## monoclinic CaMg3SnN4 (space group Cm)
PBEsol results
conduction-band effective mass: 0.16 m₀

## tetragonal CaHgF4 (space group P4/mmm)
AK13 results
conduction-band effective mass: 0.82 m₀